At the optB88-vdW level, a neutral Zn vacancy (site 1 of 2) in Sr4Pd5Zn3 (space group P-6m2) (36-atom cell) shows a density of states within about 0.4 eV of the Fermi level of 0.371 states/eV per atom.
At the HSE06 level, MgIrCoAl (space group F-43m) shows a density of states within about 0.2 eV of the Fermi level of 0.251 states/eV per atom and a mean Fermi velocity of 9.461 10⁵ m/s.